auricupride (Cu<sub>3</sub>Au)
functional: MS1
electronic DOS in a window of about ±0.4 eV centered on the Fermi energy: 0.284 states/eV per atom

Zr5InPb3 (space group P63/mcm), Sn substituting for In, 1 in 4
functional: SOGGA
electronic DOS in a window of about ±0.4 eV centered on the Fermi energy: 0.646 states/eV per atom

Au<sub>7</sub>Pd (space group Fm-3m, cubic), Ag substitutional on Au (Ag<sub>Au</sub>) (next to 12 Au), 14.3% Ag substitution
functional: WC
electronic DOS in a window of about ±0.4 eV centered on the Fermi energy: 0.314 states/eV per atom

Heusler TiPd2Al (space group Fm-3m)
functional: r2SCAN+D3(BJ)-ATM+SOC
electronic DOS in a window of about ±0.4 eV centered on the Fermi energy: 0.702 states/eV per atom

LaIrIn4 (space group Pmma), neutral La vacancy, 24-atom cell
functional: HSE12
remark: doubtful: the average over energy may be far from the value at the Fermi level itself, and can even change the other way
electronic DOS in a window of about ±0.4 eV centered on the Fermi energy: 0.234 states/eV per atom

SrPdIn4 (space group P21/m), Ni substituting for Pd, 1 in 4
functional: r2SCAN meta-GGA
electronic DOS in a window of about ±0.4 eV centered on the Fermi energy: 0.376 states/eV per atom

Al<sub>4</sub>GaAu<sub>3</sub>La<sub>2</sub> (space group P-4m2, tetragonal)
functional: mBEEF
electronic DOS in a window of about ±0.4 eV centered on the Fermi energy: 0.411 states/eV per atom

Sc<sub>3</sub>AsTe<sub>3</sub> (space group P2<sub>1</sub>/m, monoclinic), Se substitutional on As (Se<sub>As</sub>), on 1 of 4 sublattice sites
functional: HISS
electronic DOS in a window of about ±0.4 eV centered on the Fermi energy: 0.141 states/eV per atom

AgHfSc (space group Pnma, orthorhombic)
functional: WC
electronic DOS in a window of about ±0.4 eV centered on the Fermi energy: 1.034 states/eV per atom

W<sub>3</sub>TaS<sub>4</sub>Se<sub>4</sub> (space group Imm2, orthorhombic)
functional: GFN1-xTB (tight binding)
electronic DOS in a window of about ±0.4 eV centered on the Fermi energy: 0.371 states/eV per atom

Ni<sub>4</sub>PtCo<sub>2</sub>Fe (space group P4mm, tetragonal), neutral antisite Fe on the Co sublattice (Fe<sub>Co</sub>), simulation box of 32 atoms
functional: r2SCAN meta-GGA
electronic DOS in a window of about ±0.4 eV centered on the Fermi energy: 0.802 states/eV per atom
spin polarization near E<sub>F</sub>: -62.21 %
total spin moment per cell: 39.9 μB
largest local spin magnetic moment μ<sub>spin</sub>: 2.995 μB

Nb<sub>2</sub>Ti<sub>3</sub>C<sub>2</sub>N<sub>3</sub> (space group I4/mmm, tetragonal)
functional: HISS
electronic DOS in a window of about ±0.4 eV centered on the Fermi energy: 0.296 states/eV per atom

SnTiPtSe6 (space group P312)
functional: rev-vdW-DF2
electronic DOS in a window of about ±0.4 eV centered on the Fermi energy: 0.413 states/eV per atom
highest Γ-point phonon frequency of the simulation cell: 220.7 cm⁻¹

IrRuLa<sub>2</sub>P<sub>2</sub>O<sub>2</sub> (space group P-4m2, tetragonal), neutral N at an interstitial site (N<sub>i</sub>), simulation box of 32 atoms
functional: vdW-DF2
electronic DOS in a window of about ±0.4 eV centered on the Fermi energy: 0.145 states/eV per atom

Ir<sub>3</sub>Co (space group Pm-3m, cubic)
functional: rMGGAC
electronic DOS in a window of about ±0.4 eV centered on the Fermi energy: 1.374 states/eV per atom

In<sub>2</sub>ScS<sub>4</sub> (space group Imma, orthorhombic), Ga substitutional on In (Ga<sub>In</sub>) (4-fold site), on 1 of 8 sublattice sites
functional: AM05
electronic DOS in a window of about ±0.4 eV centered on the Fermi energy: 0.364 states/eV per atom